Computed values

When initially bare GaN(10-10), after replacing 2 N by 3 O at 1.0 places per nm² (0.99 nm² cell) is calculated with r2SCAN+rVV10, the Q_Bader (mean) of added O bound to 3 Ga is -1.33 e and the d_O-Ga (avg.), added O bound to 3 Ga is 1.898 Å.

We ran r2SCAN+rVV10 on initially bare Nb(110), after adsorbing 19.6 N per nm² (0.92 nm² cell) and found that its average net charge from Bader analysis per added N atom coordinated by 6 Nb and located over 0.6 Å lower than at least one of them is -1.77 e and its mean bond length d_N–Nb of an added N atom bound to 6 Nb with at least one of them over 0.6 Å higher than itself is 2.172 Å.

We ran r2SCAN+rVV10 on initially bare Rh(100), after adsorbing 0.9 Br per nm² (1.15 nm² cell) (remark: its electronic state is in doubt) and found that its Q_Bader (mean) of added Br bound to 4 Rh is -0.30 e and its d_Br-Rh (avg.), added Br bound to 4 Rh is 2.606 Å.

When N-covered Al(100) at a coverage of 18.9 N atoms/nm², starting from the clean surface (simulation cell with a 1.27 nm² cross-section parallel to the surface) is calculated with r2SCAN+rVV10 (remark: a rebuilt layer, which a real surface needn't reach), the average net charge from Bader analysis per added N atom coordinated by 4 Al and located over 0.6 Å lower than at least one of them is -2.50 e and the mean bond length d_N–Al of an added N atom bound to 4 Al with at least one of them over 0.6 Å higher than itself is 1.915 Å.

We ran r2SCAN+rVV10 on GaAs(110) (initially clean) + 0.7 HBr(ads) per nm² (simulation cell with a 1.35 nm² cross-section parallel to the surface) and found that its Q_Bader (mean) of added Br bound to 1 Ga is -0.56 e and its d_Br-Ga (avg.), added Br bound to 1 Ga is 2.336 Å.

When S/NiSi(010) (coverage 10.6 atoms nm⁻², clean starting surface, Pnma cell with b shortest) (simulation cell with a 1.13 nm² cross-section parallel to the surface) is calculated with r2SCAN+rVV10 (remark: a rebuilt layer, which a real surface needn't reach; the starting surface has a lower form), the Q_Bader (mean) of added S bound to 2 Si is -1.29 e and the d_S-Si (avg.), added S bound to 2 Si is 2.170 Å.

We ran r2SCAN+rVV10 on initially clean rutile GeO2(110) with 5.6 O atoms per nm² each replaced by 2 Br atoms (simulation cell with a 1.07 nm² cross-section parallel to the surface) (remark: a rebuilt layer, which a real surface needn't reach; sensitive to the slab's thickness) and found that its Q_Bader (mean) of added Br bound to 1 Ge is -0.40 e and its d_Br-Ge (avg.), added Br bound to 1 Ge is 2.274 Å.

When a rearranged form of bare C54-TiSi2(001), after adsorbing 3.8 F per nm² (1.57 nm² cell) is calculated with r2SCAN+rVV10 (remark: a rebuilt layer, which a real surface needn't reach), the Q_Bader (mean) of added F bound to 1 Ti is -0.66 e and the d_F-Ti (avg.), added F bound to 1 Ti is 1.784 Å.

We ran r2SCAN+rVV10 on rearranged fluorinated h-La2O3(0001) (with F) plus 0.8 nm⁻² of adsorbed HF (simulation cell with a 1.20 nm² cross-section parallel to the surface) (remark: a rebuilt layer, which a real surface needn't reach) and found that its average net charge from Bader analysis per added F atom coordinated by 4 La and located over 0.6 Å lower than at least one of them is -0.81 e and its mean bond length d_F–La of an added F atom bound to 4 La with at least one of them over 0.6 Å higher than itself is 2.562 Å.

We ran r2SCAN+rVV10 on hydroxylated tetragonal SrTiO3(001) (SrO termination, reconstructed) with Sr-Sr bridging OH and lattice OH, after adsorbing 1.7 HF per nm² (simulation cell with a 1.21 nm² cross-section parallel to the surface) and found that its Q_Bader (mean) of added H bound to 1 O is 0.63 e and its d_H-O (avg.), added H bound to 1 O is 0.998 Å.

When hydroxylated monoclinic ZrO2(001), with 7.5 bridging OH per nm², after replacing 3.7 OH per nm² by Br (simulation cell with a 1.07 nm² cross-section parallel to the surface) is calculated with r2SCAN+rVV10, the Q_Bader (mean) of added Br bound to 1 Zr is -0.67 e and the d_Br-Zr (avg.), added Br bound to 1 Zr is 2.730 Å.

We ran r2SCAN+rVV10 on initially clean Si(100)-p(2×2) with buckled dimers after adsorption of 6.8 I atoms per nm² (simulation cell with a 1.18 nm² cross-section parallel to the surface) and found that its Q_Bader (mean) of added I bound to 1 Si is -0.52 e and its d_I-Si (avg.), added I bound to 1 Si is 2.455 Å.

We ran r2SCAN+rVV10 on the previously adsorbate-free (110) face of rutile-structure SnO2 loaded with 3.1 HF per square nanometer (simulation cell with a 1.29 nm² cross-section parallel to the surface) (remark: sensitive to the slab's thickness) and found that its Q_Bader (mean) of added H bound to 1 O is 0.65 e and its d_H-O (avg.), added H bound to 1 O is 0.985 Å.

When initially bare NbN(100), after adsorbing 1.3 H per nm² (0.78 nm² cell) is calculated with r2SCAN+rVV10, the Q_Bader (mean) of added H bound to 1 Nb is -0.48 e and the d_H-Nb (avg.), added H bound to 1 Nb is 1.810 Å.

We ran r2SCAN+rVV10 on the TiN(100) surface carrying 1.4 adsorbed iodine atoms per nm², with no adsorbates beforehand (simulation cell with a 0.71 nm² cross-section parallel to the surface) and found that its Q_Bader (mean) of added I bound to 1 Ti is -0.64 e and its d_I-Ti (avg.), added I bound to 1 Ti is 2.768 Å.

When initially bare α-MoO3(010), after replacing 7.0 O per nm² by S (simulation cell with a 1.29 nm² cross-section parallel to the surface) is calculated with r2SCAN+rVV10 (remark: the slab may be too thin), the Q_Bader (mean) of added S bound to 1 Mo is -0.42 e and the d_S-Mo (avg.), added S bound to 1 Mo is 2.114 Å.

We ran r2SCAN+rVV10 on hydroxylated bixbyite Y2O3(111) (3.1 bridging OH/nm²) after adsorption of 3.1 HCl/nm² (simulation cell with a 1.94 nm² cross-section parallel to the surface) (remark: a rebuilt layer, which a real surface needn't reach) and found that its Q_Bader (mean) of added H bound to 1 O is 0.57 e and its d_H-O (avg.), added H bound to 1 O is 0.965 Å.

We ran r2SCAN+rVV10 on diamond(100)-(2×1), with one H on each dimer atom, after replacing 4.0 H per nm² by F (simulation cell with a 1.01 nm² cross-section parallel to the surface) and found that its Q_Bader (mean) of added F bound to 1 C is -0.69 e and its d_F-C (avg.), added F bound to 1 C is 1.396 Å.